Simulation summary

compound & space group & case & method & remark & isotropic HFCC of ⁸⁹Y [MHz] & anisotropic ⁸⁹Y hyperfine parameter b (A∥ = a + 2b) [MHz] \\
\hline
cubic Y2O3 & Ia-3 & Cl on O's site, charge -1, spin 1, about C1 symmetry, nucleus: Y with 5 O at 2.17 to 2.38 Å and 1 Cl at 2.64 Å, 3.96 Å from the atom with the most spin & PBEsol on HSE06 geometries & hardly checked against measurements for such a metal; the orbital term is left out, and may be large; the isotropic part lacks core polarization & -36.8 & -1.79 \\